First-principles data

| compound | case | method | remark | Ni 2p3/2 BE (vs. EF, one-point calibration to experiment) [eV] |
|---|---|---|---|---|
| clean NiSi(010) (Pnma setting, b the shortest axis) | surface Ni atom (bonded to 4 Si, and to S of the adsorbate; 0.2 Å above the adsorbate-free surface's top heavy atom) beside intact adsorbed SO2, adsorbed at a surface density of 0.89 × 10¹⁴ per cm² | PBEsol ΔSCF on r2SCAN+rVV10 geometries | its lab check passed, but had no case like this; the thin slab distorts; the surface is metastable, as it has a lower form; its calibration, in a metal, may not carry over | 853.13 |